{"compound": "Mg2ZrO4", "space_group": "P4122", "method": "HSE", "V/N [Å3/atom]": 11.8}